Calculated properties

silicon nitride (Si$_3$N$_4$), knocked-on nitrogen atom, β-Si3N4 structure, on a threefold axis, bonded to 3 Si, 182-atom cell at 0 K, kicked about 3° off [10-10], 6° from pointing at a bonded neighbour, on a line that passes 0.2 Å from the Si atom 1.7 Å ahead, one trajectory after a recoil of 46.9 eV by r2SCAN molecular dynamics => elapsed time t at peak PE 67.4 fs, displacement of the primary knock-on atom from its lattice site at maximum potential energy 1.79 Å, minimum N–N pair separation r$_{min}$ attained in the simulation box 1.26 Å, closest approach between any nitrogen atom and any silicon atom in the cell 1.00 Å, minimum Si–Si pair separation r$_{min}$ attained in the simulation box 1.96 Å
cubic indium phosphide (InP) (space group F-43m, #216), knocked-on phosphorus atom, bonded to 4 In, 144-atom cell at 0 K, kicked about 3° off [-1-1-1], 3° from pointing at a bonded neighbour, on a line that passes 0.1 Å from the In atom 2.5 Å ahead, one trajectory after a recoil of 17.2 eV by r2SCAN molecular dynamics (remark: may be off, as a trajectory didn't conserve energy well) => elapsed time t at peak PE 247.5 fs, displacement of the primary knock-on atom from its lattice site at maximum potential energy 3.51 Å, minimum In–In pair separation r$_{min}$ attained in the simulation box 2.67 Å, closest approach between any indium atom and any phosphorus atom in the cell 1.60 Å, minimum P–P pair separation r$_{min}$ attained in the simulation box 1.96 Å